Calculated properties

Formula, Case, Functional, Remark, Dissociation energy at 0 K [eV]
removal of one neutral iodine atom from LuI₂⁺ in vacuum to leave LuI⁺, -, ωB97M-V//ωB97X-D3(BJ), not checked against measurements, 3.22
Cl atom loss from gas-phase RhCl(CO)⁻ to give Rh(CO)⁻, -, ωB97M-V//ωB97X-D3(BJ), "not checked against measurements; unsure, as CCSD(T) disagrees", 5.14
loss of OH⁺ from gaseous ZrF₂(OH)₂⁺ to leave neutral ZrF₂(OH), -, ωB97M-V//ωB97X-D3(BJ), not checked against measurements, 7.19
gas-phase dissociation Se(NH2)(OiPr)⁻ → Se(OiPr) + NH2⁻, -, ωB97M-V//ωB97X-D3(BJ), not checked against measurements, 2.17
unimolecular gas-phase decomposition of the rearranged CHFI₂ monocation to CFI₂ + H⁺, -, ωB97M-V//ωB97X-D3(BJ), not checked against measurements, 8.18
gas-phase dissociation RuCp(SiH3)(CO)2⁺ → RuCp(CO)2⁺ + SiH3, -, ωB97M-V//ωB97X-D3(BJ), not checked against measurements, 2.15
F atom loss from gas-phase SiHF₂Br⁻ to give SiHFBr⁻, -, ωB97M-V//ωB97X-D3(BJ), not checked against measurements, 4.57
gas-phase bond cleavage in CHFI⁻ yielding CFI + H⁻, -, ωB97M-V//ωB97X-D3(BJ), not checked against measurements, 4.15
I atom loss from gas-phase SbH₂I⁻ to give SbH₂⁻, -, ωB97M-V//ωB97X-D3(BJ), not checked against measurements, 2.04
Br atom loss from gas-phase BBr₂I⁻ to give BBrI⁻, -, ωB97M-V//ωB97X-D3(BJ), not checked against measurements, 3.33
removal of one neutral oxygen atom from CrO₂(NH₂)₂⁺ in vacuum to leave CrO(NH₂)₂⁺, -, ωB97M-V//ωB97X-D3(BJ), "not checked against measurements; unsure, as CCSD(T) disagrees; the double hybrid and the other functionals disagree; spin-contaminated", 3.25
gas-phase dissociation TeCl(OMe)⁺ → Te(OMe)⁺ + Cl, -, ωB97M-V//ωB97X-D3(BJ), not checked against measurements, 2.73
gas-phase dissociation In(acac)3⁺ → In(acac)2 + acac⁺ (rearranged), acac: acetylacetonato, ωB97M-V//ωB97X-D3(BJ), not checked against measurements, 4.59
removal of one neutral bromine atom from CBr₂⁺ in vacuum to leave CBr⁺, -, ωB97M-V//ωB97X-D3(BJ), not checked against measurements, 2.51
the gas-phase dissociation SnMe3(SiH3)⁻ → SnMe2(SiH3)⁻ + CH3, -, ωB97M-V//ωB97X-D3(BJ), not checked against measurements; the ion is at best metastable, 0.72
gas-phase reaction InH(OH)₂⁻ → InH(OH)⁻ + OH, -, ωB97M-V//ωB97X-D3(BJ), not checked against measurements, 2.86
removal of one neutral chlorine atom from TiCl₃(OAc)⁺ in vacuum to leave TiCl₂(OAc)⁺, -, ωB97M-V//ωB97X-D3(BJ), not checked against measurements, 0.93
gas-phase dissociation NHiPr⁻ → NiPr⁻ + H, parent molecule: isopropylaminyl radical, ωB97M-V//ωB97X-D3(BJ), not checked against measurements, 4.06
gas-phase dissociation GeMe2I2⁻ → GeMe2I + I⁻, -, ωB97M-V//ωB97X-D3(BJ), not checked against measurements, 1.18
F atom loss from gas-phase RuOF₂⁻ to give RuOF⁻, -, ωB97M-V//ωB97X-D3(BJ), not checked against measurements; a ground state's spin is unsure, 4.84
the gas-phase dissociation HfF4(py)⁻ → HfF3(py)⁻ (rearranged) + F, py: pyridine, ωB97M-V//ωB97X-D3(BJ), not checked against measurements, 6.06
gas-phase bond cleavage in LaF₃⁻ yielding LaF₂ + F⁻, -, ωB97M-V//ωB97X-D3(BJ), not checked against measurements, 4.11
gas-phase bond cleavage in HfOF₂⁻ yielding HfOF + F⁻, -, ωB97M-V//ωB97X-D3(BJ), not checked against measurements, 4.91
the gas-phase dissociation GaClBr⁻ → GaBr + Cl⁻, -, ωB97M-V//ωB97X-D3(BJ), not checked against measurements, 1.59
gas-phase cleavage of the Cd⁺–S bond in CdS⁺ to give Cd⁺ and S, -, ωB97M-V//ωB97X-D3(BJ), not checked against measurements, 1.79
gas-phase dissociation B(SiMe3)Cl2⁺ → BCl2 + SiMe3⁺, -, ωB97M-V//ωB97X-D3(BJ), not checked against measurements, 1.19
unimolecular gas-phase decomposition of the rearranged FeI₂(CO)₃ monocation to FeI(CO)₃ + I⁺, -, ωB97M-V//ωB97X-D3(BJ), "not checked against measurements; includes a large, rough spin-orbit shift; a ground state's spin is unsure; spin-contaminated; lacks the spin-orbit correction", 3.77
the gas-phase dissociation Ni(CO)4⁻ → Ni(CO)3⁻ + CO, -, ωB97M-V//ωB97X-D3(BJ), not checked against measurements; the double hybrid and the other functionals disagree; the ion is at best metastable, 0.01
the gas-phase dissociation PdO(OH)⁻ → PdO⁻ + OH, -, ωB97M-V//ωB97X-D3(BJ), not checked against measurements, 3.83
LiBr⁻(g) → Li⁻(g) + Br(g), -, ωB97M-V//ωB97X-D3(BJ), not checked against measurements, 4.21
gas-phase dissociation RuCpMe(CO)⁻ → RuMe(CO)⁻ + Cp, -, ωB97M-V//ωB97X-D3(BJ), not checked against measurements; a ground state's spin is unsure, 3.96
gas-phase dissociation GeHEt⁻ → GeEt + H⁻, -, ωB97M-V//ωB97X-D3(BJ), not checked against measurements, 2.89